First-principles data

At the DFT-PBEsol level, germanium grain boundary diffusion in fcc copper at the Σ9 (221)[11̄0] symmetric tilt GB (remark: the same calculation in r2SCAN missed its lab check) shows a relative energy of substitutional Ge, referenced to the most stable Ge state there of 0.00 eV, an energy of the Ge–vacancy complex on Cu sites above the most stable Ge configuration there of 0.57 eV and a ΔE_int for Ge (interstitial or interstitialcy, relative to the most stable Ge state there) of 0.97 eV.